Calculated properties

* Mo substituting for one Si atom in the top layer of Si/Ti-terminated TiSi(210), axis convention b < c < a: rev-vdW-DF2 (remark: this method missed its lab check on pure metals) E_f(Mo_Si) with respect to solid Mo and Si 2.78 eV, segregation energy ΔE_seg referenced to a like site 5.0 Å beneath the surface (negative values favour this site) 0.00 eV
* diffusion of subsurface N toward the Rh(100) surface, 3 N adatoms per cell (5.2 per nm²), the least tightly bound one going from its lowest-energy absorbed state 2.15–4.3 Å deep to the lowest-energy one up to 2.15 Å deep, the rest staying on the surface: r²SCAN+rVV10 + harmonic transition-state theory on rescaled rev-vdW-DF2 geometries and vibrations (remark: not checked against measurements) decimal logarithm of the rate constant k in reciprocal seconds at 200 °C 0.4, decimal logarithm of the rate constant k in reciprocal seconds at 300 °C 2.6, decimal logarithm of the rate constant k in reciprocal seconds at 400 °C 4.1
* bixbyite In2O3 (space group Ia-3), Se on O's site, net spin 0 μB at charge +6 and 1 μB at charge +5: HISS (remark: it has rearranged away from the named sites; one charge is never the lowest (negative U); an unsure charge correction; from an extrapolated curve; such values missed their lab check) Franck–Condon relaxation energy in charge state +5 after a vertical transition from charge state +6 2.36 eV
* an O vacancy with added H near the interface of Si4O5N2 on Si(001), 1.5 Å into the amorphous Si4O5N2 from interface 1: HSE06 hybrid DFT (remark: one site in one model; the passivant doesn't stay bonded at the defect; its rebonding leaves an atom further out short of a bond; not checked against measurements) E_bind of H (isolated-atom reference, positive = stable against loss of the atom), same charge 0 with and without the atom 1.12 eV
* amorphous Ga-Zn-O with Ga:Zn = 1:1, O atom (bonded to 1 Ga and 3 Zn at 1.85 to 2.11 Å), pristine, quenched model 5: r2SCAN meta-GGA (remark: such values missed their lab check; a learned potential made the glass) ¹⁷O C_Q 2.60 MHz, EFG tensor asymmetry 0.65
* Mg_5 cluster adsorbed on Al(111), unreacted with the surface: r²SCAN+rVV10 (remark: this method missed its lab check) energy of the heaped or upright form relative to the flat-lying form 0.43 eV
* (101) surface of α-cristobalite SiO2 with 4.9 Q³ silanols/nm², band of the symmetric Mo-Cl stretch of Cl bonded to Mo (one mode per cell) at the reacting site before the step O-MoCl4* + AlEt3 → O-MoEtCl3* + AlEt2Cl (earlier: MoCl5 binds at O-H and loses Cl as HCl), cell covering 1.6 square nanometres: r²SCAN+rVV10 (remark: not checked against measurements) IR intensity per cell with the field normal to the surface 20 km/mol
* bare W(110) facet, reaction MoO2Cl2 → MoOCl2* + O* (dissociative adsorption), cell cross-section 1.13 nm² parallel to the surface: rev-vdW-DF2//r²SCAN+rVV10 (remark: r2SCAN+rVV10 missed its lab check on barriers; a barrierless path may exist; a higher saddle may lie on the way; a lower path may exist; a structure isn't fully relaxed; the saddle covers only a later part of the step; the saddle covers only part of the step) energy barrier of the reverse step 0.15 eV
* gas-phase reaction of the precursor Rh(hfac)(CO) with the co-reactant CH4, giving RhH(hfac)(CH3)(CO) by oxidative addition, hfac: hexafluoroacetylacetonate: ωB97X-D3(BJ) (remark: a species has a lower, rearranged form) entropy change of the reaction at 298 K and 1 bar -134.5 J/(mol K), ZPE contribution to the enthalpy of reaction 2.0 kJ mol⁻¹
* one F atom replacing one O atom in amorphous In-Ga-Zn oxide (In:Ga:Zn atomic ratio 1:1:2), site average: HSE06 hybrid DFT (remark: a learned potential made the glass; not checked against measurements; a lower hop is often missed; one hop doesn't show how mobile it is; the sites that gave a value needn't be typical) lowest single-hop migration barrier of F, charge +1 1.62 eV
* amorphous In-Zn oxide (In:Zn = 1:3), O atom (bonded to 4 Zn; 3.72 Å from the defect) at interstitial H (charge +1; as a hydroxyl; nearest metals Zn at 2.3 Å, Zn at 2.4 Å, Zn at 2.5 Å, Zn at 2.8 Å and In at 3.3 Å): r2SCAN meta-GGA (remark: not checked against measurements; a learned potential made the glass; includes a lasting rearrangement of the glass; without the cell's charged background, about 0.2 eV higher per unit of positive charge; with the core hole its sign may differ) O 1s binding energy shift in the initial-state approximation, relative to the O mean in the pristine film 0.08 eV, change in the atom's initial-state O 1s binding energy on introducing the defect 0.07 eV
* Ga3AlP4 (space group P-43m, no. 215), P-site Br (Br_P), alloy with an ordered atomic arrangement: r²SCAN with HSE06 band edges (remark: a further charge may be stable) most positive thermodynamically stable charge state 2 e, lowest stable charge state q 0.00 e
* pristine CoSi2(111) terminated by a complete Si–Co–Si triple layer, C atom (bonded to 3 H and N; one of 4 alike) of intact adsorbed SiMe2(NMe2)2, surface coverage 0.91 nm⁻²: PBEsol ΔSCF on r²SCAN+rVV10 geometries (remark: not checked against measurements; the hole is probably overscreened in this small cell) vacuum-referenced C 1s binding-energy shift (work function of the adsorbate-free surface added) vs. gas-phase SiMe2(NMe2)2 (C bonded to 3 H and N) 0.03 eV
* p(2×2) buckled-dimer reconstruction of clean Ge(100), band of the Mo-O stretch of O bonded to Mo (one mode per cell) at the reacting site before the step MoO2Cl* → MoO2* + Cl* (earlier: MoO2Cl2 dissociates at its bond to Cl), cell covering 1.3 square nanometres: DFT (PBEsol) (remark: not checked against measurements; rough, from few k-points) per-cell infrared absorption intensity summed over x and y in the surface plane 370 km/mol
* freestanding (110)-oriented film of SnO2 in the α-PbO2 structure (Pbcn, 4 cation layers thick), HF adsorbed on both surfaces at 2 per 39 Å² each, indexed to lattice parameters 4.7, 5.7 and 5.2 Å: one-shot HSE06 on r²SCAN+rVV10 orbitals and geometries (remark: this method missed its lab check; sensitive to the arrangement of H; the k-mesh can miss a band edge) ionisation energy from the bulk band edge (mean of both faces) 9.78 eV
* amorphous In-Ga-Zn-O (In:Ga:Zn = 1:3:6), Zn atom (with a share of the trapped electrons; neighbours O at 1.93, 2.06 and 2.09 Å; nearest metal Ga at 2.47 Å; 1.67 Å from the defect) at an O vacancy holding one H (charge -1; as H on metal; the missing O was bonded to 1 Ga and 3 Zn; nearest metals Zn at 1.7 Å, Ga at 1.8 Å, Zn at 2.1 Å, Zn at 2.1 Å and Ga at 3.4 Å): LAK on r²SCAN geometries (remark: such values missed their lab check; a learned potential made the glass; it may ionize in a larger cell; metals trap two of the electrons, and in HSE06 such forms are almost never as stable as charge +1) zinc-67 quadrupolar coupling C_Q 15.2 MHz, EFG tensor asymmetry 0.16